DFT results

Q: What does r2SCAN+rVV10 give for Ba2OS in Pmn21?
A: The root-mean-square displacement of sulfur atoms along a at 298 K is 0.105 Å, the S rms displacement from equilibrium along b, ⟨u_b²⟩^(1/2), at 298 K is 0.102 Å and the √⟨u_c²⟩ of S at 298 K is 0.111 Å.

Q: What does r2SCAN meta-GGA give for Y5PtAg4 in P4/mmm?
A: The V_zz(Pt) is -3.69 ×10²¹ V/m² and the asymmetry parameter η of the Pt EFG tensor is 0.00.

Task: estimate the r2SCAN meta-GGA result for K3IrF6 in P2_1/c.
Answer: V_zz(Ir) 1.58 ×10²¹ V/m², asymmetry parameter η of the Ir EFG tensor 0.63, size of the Ir NMR quadrupolar coupling C_Q 31.1 MHz and highest NQR transition frequency for Ir 16.6 MHz

Q: What does r2SCAN+U+rVV10 give for CrRhBr6 in C2?
A: The root-mean-square displacement of chromium atoms along a at 298 K is 0.096 Å, the Cr rms displacement from equilibrium along b, ⟨u_b²⟩^(1/2), at 298 K is 0.096 Å, the √⟨u_c²⟩ of Cr at 298 K is 0.113 Å, the root-mean-square displacement of rhodium atoms along a at 298 K is 0.090 Å, the Rh rms displacement from equilibrium along b, ⟨u_b²⟩^(1/2), at 298 K is 0.090 Å and the √⟨u_c²⟩ of Rh at 298 K is 0.106 Å.

Q: What does r2SCAN+rVV10 with HSE06 band edges give for I-43d Bi4Si3O12(100) on P4/nmm SnO(001) (remark: this method missed its lab check)?
A: The electron barrier from SnO into Bi4Si3O12 is 1.52 eV.

Q: What does r2SCAN+rVV10 give for BaZn in P6_3/mmc?
A: The plasma energy is 2.46 eV, the rms electron group velocity at E_F is 4.62 ×10⁵ m/s, the ρλ is 40.8 ×10⁻¹⁶ Ω m², the lowest plasma frequency ω_p is 2.39 eV, the largest principal plasma frequency is 2.49 eV and the electrical resistivity times electron mean free path (ρ·λ) for transport along the best axis is 40.4 ×10⁻¹⁶ Ω m².

Q: What does HSE06+D3 give for Magnéli phase tetratitanium heptoxide?
A: The net magnetization is 0.09 Bohr magnetons per atom.

Q: What does r2SCAN meta-GGA give for Li2CN2 in I4/mmm (at 300 K)?
A: The lattice thermal conductivity κ_L of an individual 100 nm crystallite along the a axis is 17 W m⁻¹ K⁻¹, the lattice thermal conductivity κ_L of an individual 100 nm crystallite along the b axis is 17 W m⁻¹ K⁻¹ and the single-grain lattice thermal conductivity κ_l (c axis, 100 nm grain) is 11 W m⁻¹ K⁻¹.

Q: What does r2SCAN meta-GGA give for ordered MgZr0.5Ti0.5 in P4mm?
A: The A^U is 9.5.

Q: What does r2SCAN+rVV10 give for Cu2Ga2Te3S in C2?
A: The root-mean-square displacement of tellurium atoms along a at 298 K is 0.098 Å, the Te rms displacement from equilibrium along b, ⟨u_b²⟩^(1/2), at 298 K is 0.096 Å, the √⟨u_c²⟩ of Te at 298 K is 0.095 Å, the root-mean-square displacement of sulfur atoms along a at 298 K is 0.094 Å, the S rms displacement from equilibrium along b, ⟨u_b²⟩^(1/2), at 298 K is 0.098 Å and the √⟨u_c²⟩ of S at 298 K is 0.097 Å.

Q: What does r2SCAN meta-GGA give for CoGaCrO4 in P4122?
A: The Curie point is 90 K, the mean-field critical temperature is 141 K, the Curie–Weiss θ is -217 K and the magnon bandwidth W is 27 meV.

Task: estimate the r2SCAN+rVV10 shifted to the HSE06 gap result for TlCuBr5 in C2/c.
Answer: index of refraction n for 589 nm light 2.29

Q: What does r2SCAN+rVV10 give for MgGaAlTeSe3 in P1?
A: The rms atomic displacement of magnesium per Cartesian direction at 0 K is 0.062 Å, the rms atomic displacement of gallium per Cartesian direction at 0 K is 0.045 Å, the rms atomic displacement of aluminum per Cartesian direction at 0 K is 0.054 Å, the rms atomic displacement of tellurium per Cartesian direction at 0 K is 0.041 Å and the rms atomic displacement of selenium per Cartesian direction at 0 K is 0.045 Å.

Q: What does r2SCAN+SOC give for Y2MnPt3Si4 in P-4m2?
A: The magnetocrystalline anisotropy constant is 0.76 MJ/m³ and the magnetic anisotropy energy (MAE) is 0.81 meV per magnetic atom.

Q: What does r2SCAN meta-GGA give for La6Ge2C in P2_1/c?
A: The V_zz(Ge) is -4.34 ×10²¹ V/m², the asymmetry parameter η of the Ge EFG tensor is 0.61, the size of the Ge NMR quadrupolar coupling C_Q is 20.6 MHz, the highest NQR transition frequency for Ge is 3.32 MHz, the V_zz(C) is -0.42 ×10²¹ V/m² and the asymmetry parameter η of the C EFG tensor is 0.70.

Q: What does r2SCAN+SOC give for hole transport in delta-BiBO?
A: The peak relaxation-time-normalized power factor at 300 K is 18 ×10¹⁰ W/(m K² s), the peak relaxation-time-normalized power factor at 600 K is 33 ×10¹⁰ W/(m K² s) and the peak relaxation-time-normalized power factor at 900 K is 37 ×10¹⁰ W/(m K² s).

Q: What does r2SCAN+SOC give for ScFe4B2 in Cmmm?
A: The magnetocrystalline anisotropy constant is 0.015 MJ/m³ and the magnetic anisotropy energy (MAE) is 0.0018 meV per magnetic atom.

Task: estimate the r2SCAN meta-GGA result for the 197Au Mössbauer spectrum of Ba12Au6N in R-3.
Answer: Au Mössbauer ΔE_Q 1.63 mm/s, V_zz(Au) 14.8 ×10²¹ V/m² and asymmetry parameter η of the Au EFG tensor 0.50

Q: What does r2SCAN meta-GGA give for Zr13Bi3 in Amm2?
A: The number of electrons per f.u. not assigned to any atom is 0.20.

Task: estimate the HSE06 hybrid DFT result for a vacant Ca site in ordered Sr0.5Ca1.5Ge in Pmc2_1 (site multiplicity 2, Wyckoff letter b, coordinates 0.5, 0.18, 0.67) (remark: further charges may be stable).
Answer: (2+/2−) transition level above the valence band 0.11 eV and (2+/2−) transition level below the conduction band 0.71 eV

Task: estimate the r2SCAN+U result for Rb2Ni(H2P2O7)2·2H2O in P-1 (T/K = 300).
Answer: lattice thermal conductivity κ_L in the a direction 1.4 W m⁻¹ K⁻¹ and c-axis lattice thermal conductivity 1.4 W m⁻¹ K⁻¹

Q: What does r2SCAN+U give for CaNiOs2O8 in Cmmm?
A: The V_zz(Os) is 17.3 ×10²¹ V/m², the asymmetry parameter η of the Os EFG tensor is 0.19, the size of the Os NMR quadrupolar coupling C_Q is 361 MHz and the highest NQR transition frequency for Os is 181 MHz.

Q: What does HSE06 hybrid DFT give for As vacancy in Cd2GeSiAs4 in I-4 (remark: further charges may be stable)?
A: The (1+/1−) transition level above the valence band is 0.36 eV and the (1+/1−) transition level below the conduction band is 0.65 eV.

Q: What does r2SCAN+rVV10 with HSE06 band edges give for a bilayer with SnSb2Te4 on top of Bi2Se3 (remark: unreliable, as it has next to no gap)?
A: The electron barrier from Bi2Se3 into SnSb2Te4 is 0.389 eV.

Q: What does r2SCAN with HSE06 band edges give for S at the O position in orthorhombic tungstic oxide in Pbcn (on the 8d position, fractional coordinates 0.22, 0.49, 0.01) (remark: further charges may be stable)?
A: The (4+/0) transition level below the conduction band is 0.41 eV.

Task: estimate the r2SCAN+SOC result for Fe2Co in P4/mmm.
Answer: magnetocrystalline anisotropy constant 0.12 MJ/m³, magnetic anisotropy energy (MAE) 0.0083 meV per magnetic atom, μ₀H_a 0.12 T, κ (magnetic hardness) 0.15 and theoretical (BH)_max 220 kJ/m³

Task: estimate the r2SCAN meta-GGA result for Y4C2P in Cmcm.
Answer: distance to the convex hull 0.0 meV atom⁻¹, crystal binding energy relative to isolated atoms 5.86 eV/atom, electronic density of states at the Fermi level N(E_F) 0.12 per eV per atom and unrenormalised electronic heat capacity coefficient 1.96 mJ/(mol K²)

Q: What does r2SCAN+rVV10 give for Ibam Ba2ZnBi2(010) on top of I-42d SiO2(110)?
A: The work of interfacial separation is 0.55 J/m^2 and the interfacial dipole is -0.95 eV.

Task: estimate the r2SCAN+SOC result for Rh2Pd3Pt3 in Immm.
Answer: magnetocrystalline anisotropy constant 0.56 MJ/m³, magnetic anisotropy energy (MAE) 0.21 meV per magnetic atom, μ₀H_a 3.2 T, κ (magnetic hardness) 1.88 and theoretical (BH)_max 39 kJ/m³

Q: What does HSE06+SOC give for SrMg5Bi4 in P-3m1?
A: The thermoelectric power of the undoped crystal at 600 K with density-of-states scattering is -2 μV K⁻¹.

Q: What does r2SCAN+rVV10 give for Ca5P3 in Pnma?
A: The calculated lowest direct bandgap is 0.83 eV.

Task: estimate the r2SCAN meta-GGA result for CaNpO2Br in P2_1/m.
Answer: distance to the convex hull 26 meV atom⁻¹